First-principles data

| formula | case | theory | remark | result |
|---|---|---|---|---|
| coherent, periodic (001) multilayer of perovskite-phase BaTiO3 and BaSnO3 | 3 and 1 cation planes in turn, stress-free, space group Amm2, pseudocubic axes a ≤ b, single domain at 0 K and fixed strain | r2SCAN+rVV10 with PBEsol's Born charges and ε∞ | this method missed its lab check; the cell is polar, so this may be a frozen ferroelectric's response | mean static permittivity 33.9; static permittivity normal to the layers 48.8; static permittivity along a 26.5; static permittivity along b 26.5; static permittivity along c 48.8 |
| oxygen-deficient, lanthanum-doped HfO2 in the tetragonal P42/nmc structure (compensating vacancies on 3.12% of O sites, dopants on 12.5% of cation sites and filling one by one the adjacent cation layers stacked along b of the polar cell) | stress-free, Hf28La4O62 cell | r2SCAN+rVV10 | this method missed its lab check; the tetragonal cell is distorted, and is tetragonal only on average | mean static permittivity (at fixed strain) 28.6; lowest principal static permittivity (at fixed strain) 26.7; middle principal static permittivity (at fixed strain) 28.0; highest principal static permittivity (at fixed strain) 31.0 |
| rutile cell of 8 TiO2 formula units with 2 Ti replaced with La and 2 Li inserted interstitially | lowest arrangement found, stress-free, space group P1, the ideal rutile cell's axes a ≤ b, single domain at 0 K and fixed strain | LDA | the same calculation in r2SCAN+rVV10 missed its lab check; the rutile cell is partly reconstructed; another form of the cell is lower in this method; undoped rutile TiO2 comes out much too soft | mean static permittivity 20.4; static permittivity along a 21.4; static permittivity along b 20.6; static permittivity along c 19.1 |
| Sc/H co-substituted polar orthorhombic Hf0.5Zr0.5O2, Sc at 3.12% of the cation sublattice and H at 1.56% of the anion sublattice | stress-free, one quasi-random Zr16Hf15ScO63H cell | PBEsol | - | mean static permittivity (at fixed strain) 24.0; static permittivity along the long axis a (at fixed strain) 21.1; static permittivity along b (at fixed strain) 26.2; static permittivity along the polar axis c (at fixed strain) 24.9 |
| Ruddlesden-Popper Sr4Ti3O10 with 1 Sr replaced by Ba per 2 formula units | stress-free, space group Amm2, the ideal Ruddlesden-Popper cell's axes a ≤ b, single domain at 0 K and fixed strain | PBEsol | the same calculation in r2SCAN+rVV10 missed its lab check; a very soft mode makes the permittivity uncertain along one axis; functionals disagree over twofold along one direction | mean static permittivity 1040; static permittivity along a 1550; static permittivity along b 1550; static permittivity along c 41.3 |
| monoclinic (P21/c) HfO2 with Sc on 6.25% of the cation sites and H on 3.12% of the anion sites | stress-free, one quasi-random Hf30Sc2O62H2 cell | r2SCAN | - | mean static permittivity (at fixed strain) 17.2; lowest principal static permittivity (at fixed strain) 14.5; middle principal static permittivity (at fixed strain) 17.9; highest principal static permittivity (at fixed strain) 19.3 |
| Hf0.5Zr0.5O2:La,Mo (12.5 and 6.25 cat%, respectively) in the monoclinic P21/c phase | stress-free, one quasi-random Hf13Zr13La4Mo2O64 cell | r2SCAN | the monoclinic phase is strongly distorted | mean static permittivity (at fixed strain) 29.4; lowest principal static permittivity (at fixed strain) 19.4; middle principal static permittivity (at fixed strain) 32.0; highest principal static permittivity (at fixed strain) 36.8 |
| Lu-doped m-HfO2 (P21/c), 6.25 cat% Lu, with 1.56% compensating O vacancies | clamped to the polar phase's (111) plane at -2% biaxial strain, in its own lowest orientation, one quasi-random Hf30Lu2O63 cell | LDA | not checked against measurements; the monoclinic phase is strongly distorted | mean static permittivity (at fixed strain) 21.2; static permittivity normal to the film (at fixed strain, with its long axis at about 55° to the film's normal, its twofold axis at about 55° to the film's normal and the normal within its acute angle) 20.9; mean optical permittivity 4.93; lowest principal static permittivity (at fixed strain) 15.9; middle principal static permittivity (at fixed strain) 20.1; highest principal static permittivity (at fixed strain) 27.7 |
| rocksalt-structured MgO/ZnO superlattice with (110) interfaces | 3 and 1 cation planes in turn, stress-free, space group Pmmm, pseudocubic axes a ≤ b, single domain at 0 K and fixed strain | PBEsol | not checked against measurements; r2SCAN+rVV10 misses the rise in permittivity seen in real (Be,Mg)O films | mean static permittivity 12.9; static permittivity normal to the layers 12.3; static permittivity along a 13.0; static permittivity along b 13.0; static permittivity along c 12.7 |
| tetragonal ZrO2:Ga,V (P42/nmc, 9.38% Ga and 9.38% V relative to all cations) | stress-free, one quasi-random Zr26Ga3V3O64 cell | r2SCAN+rVV10 | this method missed its lab check; the tetragonal cell is distorted, and is tetragonal only on average; functionals disagree widely | mean static permittivity (at fixed strain) 33.9; lowest principal static permittivity (at fixed strain) 19.2; middle principal static permittivity (at fixed strain) 34.4; highest principal static permittivity (at fixed strain) 48.0 |
| polar Pca2₁ HfO2 with cation-site fractions of 6.25% Y and 3.12% Mo | stress-free, one quasi-random Hf29Y2MoO64 cell | r2SCAN | - | mean static permittivity (at fixed strain) 23.2; static permittivity along the long axis a (at fixed strain) 20.0; static permittivity along b (at fixed strain) 25.6; static permittivity along the polar axis c (at fixed strain) 24.0 |
| 8-formula-unit perovskite CaTiO3 supercell with 1 La_Ca and 1 K_Ca | lowest arrangement found, stress-free, space group R3, pseudocubic axes a ≤ b ≤ c, single domain at 0 K and fixed strain | r2SCAN+rVV10 with PBEsol's Born charges and ε∞ | this method missed its lab check; the perovskite cell's tilts and polarity may come from its cation order; a very soft mode makes the permittivity uncertain along one axis; the cell is polar, so this may be a frozen ferroelectric's response; r2SCAN+rVV10 overestimates undoped CaTiO3's permittivity | mean static permittivity 144; static permittivity along a 144; static permittivity along b 144; static permittivity along c 144 |
| coherent, periodic (001) multilayer of perovskite-phase SrTiO3 and LaScO3 | 1 and 1 cation planes in turn, stress-free, space group Pc, pseudocubic axes a ≤ b, single domain at 0 K and fixed strain | LDA | the same calculation in r2SCAN+rVV10 missed its lab check; the cell is polar, so this may be a frozen ferroelectric's response; omits the quantum motion that keeps real SrTiO3 non-polar | mean static permittivity 51.9; static permittivity normal to the layers 37.5; static permittivity along a 59.2; static permittivity along b 59.2; static permittivity along c 37.5 |
| monoclinic (P21/c) HfO2 with Mg on 3.12% of the cation sites, compensating vacancies on 1.56% of the O sites and uncompensated vacancies on 1.56% of the O sites | stress-free, one quasi-random Hf31MgO62 cell | r2SCAN+rVV10 | not checked against measurements | mean static permittivity (at fixed strain) 17.1; mean optical permittivity 4.67; lowest principal static permittivity (at fixed strain) 14.2; middle principal static permittivity (at fixed strain) 17.8; highest principal static permittivity (at fixed strain) 19.2 |
| monoclinic (P21/c) ZrO2 with Sc on 6.25% of the cation sites and Cl on 3.12% of the anion sites | stress-free, one quasi-random Zr30Sc2O62Cl2 cell | HSE06 | - | mean static permittivity (at fixed strain) 19.9; lowest principal static permittivity (at fixed strain) 16.8; middle principal static permittivity (at fixed strain) 20.9; highest principal static permittivity (at fixed strain) 22.0 |
| La,F-codoped t-HfO2 (P42/nmc) with 12.5% La on the cation sublattice and 6.25% F on the anion sublattice | stress-free, one quasi-random Hf28La4O60F4 cell | HSE06 | the same calculation in r2SCAN+rVV10 missed its lab check; the tetragonal cell is distorted, and is tetragonal only on average | mean static permittivity (at fixed strain) 27.2; lowest principal static permittivity (at fixed strain) 25.1; middle principal static permittivity (at fixed strain) 27.2; highest principal static permittivity (at fixed strain) 29.3 |
| monoclinic (P21/c) Hf0.5Zr0.5O2 with Se on 6.25% of the anion sites | stress-free, one quasi-random Hf16Zr16O60Se4 cell | r2SCAN+rVV10 | - | mean static permittivity (at fixed strain) 21.8; lowest principal static permittivity (at fixed strain) 17.8; middle principal static permittivity (at fixed strain) 23.3; highest principal static permittivity (at fixed strain) 24.1 |
| tetragonal HfO2:Ba,W (P42/nmc, 6.25% Ba and 6.25% W relative to all cations) | stress-free, one quasi-random Hf28Ba2W2O64 cell | PBEsol | the same calculation in r2SCAN+rVV10 missed its lab check; the tetragonal cell is distorted, and is tetragonal only on average | mean static permittivity (at fixed strain) 37.2; lowest principal static permittivity (at fixed strain) 24.8; middle principal static permittivity (at fixed strain) 38.5; highest principal static permittivity (at fixed strain) 48.3 |
| ZrO2:Ba,Nb (6.25 and 12.5 cat%, respectively) in the monoclinic P21/c phase | stress-free, one quasi-random Zr26Nb4Ba2O64 cell | r2SCAN | - | mean static permittivity (at fixed strain) 23.7; lowest principal static permittivity (at fixed strain) 18.8; middle principal static permittivity (at fixed strain) 24.9; highest principal static permittivity (at fixed strain) 27.5 |
| perovskite SrZrO3 supercell of 8 formula units with 1 Zr replaced by Mg and another 1 by W | lowest arrangement found, stress-free, space group P-1, pseudocubic axes a ≤ b ≤ c, single domain at 0 K and fixed strain | r2SCAN+rVV10 with PBEsol's Born charges and ε∞ | this method missed its lab check | mean static permittivity 42.9; static permittivity along a 48.0; static permittivity along b 45.5; static permittivity along c 35.2 |
| polar orthorhombic (Pca21) ZrO2 with Ho on 18.8% of the cation sites and compensating vacancies on 4.69% of the O sites | stress-free, one quasi-random Zr26Ho6O61 cell | PBEsol | the polar phase is strongly distorted; a more distorted form of the stress-free polar phase is lower | mean static permittivity (at fixed strain) 30.1; static permittivity along the long axis a (at fixed strain) 23.9; static permittivity along b (at fixed strain) 28.3; static permittivity along the polar axis c (at fixed strain) 38.2 |
| tetragonal (P42/nmc) Hf0.5Zr0.5O2 with Ti on 12.5% of the cation sites | clamped to the polar phase's (111) plane at +2% biaxial strain, in its own lowest orientation, one quasi-random Hf14Zr14Ti4O64 cell | PBEsol | the same calculation in r2SCAN+rVV10 missed its lab check; the tetragonal cell is distorted, and is tetragonal only on average; linear only in small fields | mean static permittivity (at fixed strain) 38.8; static permittivity normal to the film (at fixed strain, with its fourfold axis at about 55° to the film's normal) 36.4; lowest principal static permittivity (at fixed strain) 19.8; middle principal static permittivity (at fixed strain) 47.1; highest principal static permittivity (at fixed strain) 49.5 |
| perovskite SrZrO3 with 1 Zr replaced by Ta and 1 O by N in a supercell of 8 formula units | lowest arrangement found, stress-free, space group P1, pseudocubic axes a ≤ b ≤ c, single domain at 0 K and fixed strain | LDA | the same calculation in r2SCAN+rVV10 missed its lab check; the cell is polar, so this may be a frozen ferroelectric's response | mean static permittivity 36.2; static permittivity along a 38.1; static permittivity along b 35.8; static permittivity along c 34.8 |
| cation-anion co-doped m-ZrO2 (P21/c), Y on 3.12% of cation sites, H on 1.56% of anion sites | stress-free, one quasi-random Zr31YO63H cell | HSE06 | - | mean static permittivity (at fixed strain) 19.0; lowest principal static permittivity (at fixed strain) 16.1; middle principal static permittivity (at fixed strain) 19.7; highest principal static permittivity (at fixed strain) 21.2 |
| (In, Cl) co-doped rutile TiO2 with 1 In replacing Ti and 1 Cl replacing O in 16 formula units | lowest arrangement found, stress-free, space group Cm, the ideal rutile cell's axes a ≤ b, single domain at 0 K and fixed strain | PBEsol | the same calculation in r2SCAN+rVV10 missed its lab check; the rutile cell can't hold a distortion that may lower it; a very soft mode makes the permittivity uncertain along one axis; the cell is polar, so this may be a frozen ferroelectric's response; undoped rutile TiO2 comes out much too soft | mean static permittivity 236; static permittivity along a 94.1; static permittivity along b 88.6; static permittivity along c 530 |
| perovskite BaTiO3 with 1 Ba replaced by Zn in a supercell of 8 formula units | stress-free, space group P4mm, pseudocubic axes a ≤ b ≤ c, single domain at 0 K and fixed strain | LDA | the same calculation in r2SCAN+rVV10 missed its lab check; the cell is polar, so this may be a frozen ferroelectric's response | mean static permittivity 108; static permittivity along a 151; static permittivity along b 151; static permittivity along c 22.5 |
| polar Pca2₁ phase of HfO2 with 6.25 cat.% Mg and compensating vacancies on 3.12% of O sites | (001) film at -2% biaxial strain, one quasi-random Hf30Mg2O62 cell | PBEsol | not checked against measurements | mean static permittivity (at fixed strain) 21.7; static permittivity normal to the film (at fixed strain) 24.5; mean optical permittivity 5.00; static permittivity along the long axis a (at fixed strain) 18.9; static permittivity along b (at fixed strain) 21.9; static permittivity along the polar axis c (at fixed strain) 24.5 |
| rutile TiO2 with 1 B for Ti and 1 Ta for Ti in 16 formula units | lowest arrangement found, stress-free, space group P1, the ideal rutile cell's axes a ≤ b, single domain at 0 K and fixed strain | PBEsol | the same calculation in r2SCAN+rVV10 missed its lab check; the rutile cell can't hold a distortion that may lower it; the cell is polar, so this may be a frozen ferroelectric's response; undoped rutile TiO2 comes out much too soft | mean static permittivity 190; static permittivity along a 150; static permittivity along b 162; static permittivity along c 258 |
| rutile TiO2 with 1 Zn for Ti and 1 interstitial Zn in 8 formula units | lowest arrangement found, stress-free, space group P1, the ideal rutile cell's axes a ≤ b, single domain at 0 K and fixed strain | r2SCAN+rVV10 with PBEsol's Born charges and ε∞ | this method missed its lab check; functionals give different forms of the rutile cell; a very soft mode makes the permittivity uncertain along one axis; functionals disagree over twofold along one direction; functionals disagree on whether it's polar; the cell is polar, so this may be a frozen ferroelectric's response; undoped rutile TiO2 comes out much too soft | mean static permittivity 128; static permittivity along a 157; static permittivity along b 105; static permittivity along c 122 |
| Ruddlesden-Popper Sr4Ti3O10 with 2 La for Sr and 2 Sc for Ti in 2 formula units | lowest arrangement found, stress-free, space group P1, the ideal Ruddlesden-Popper cell's axes a ≤ b, single domain at 0 K and fixed strain | PBEsol | the same calculation in r2SCAN+rVV10 missed its lab check; the Ruddlesden-Popper cell can't hold tilts that may lower it; the cell is polar, so this may be a frozen ferroelectric's response | mean static permittivity 64.0; static permittivity along a 91.5; static permittivity along b 73.9; static permittivity along c 26.7 |
| ZrO2:Mg,Nb (6.25 and 12.5 cat%, respectively) in the monoclinic P21/c phase | stress-free, one quasi-random Zr26Nb4Mg2O64 cell | LDA | - | mean static permittivity (at fixed strain) 20.6; lowest principal static permittivity (at fixed strain) 16.9; middle principal static permittivity (at fixed strain) 21.5; highest principal static permittivity (at fixed strain) 23.6 |
| HfO2:Mg,Mo (6.25 and 6.25 cat%, respectively) in the monoclinic P21/c phase | stress-free, one quasi-random Hf28Mg2Mo2O64 cell | r2SCAN+rVV10 | - | mean static permittivity (at fixed strain) 19.1; lowest principal static permittivity (at fixed strain) 15.3; middle principal static permittivity (at fixed strain) 20.2; highest principal static permittivity (at fixed strain) 21.7 |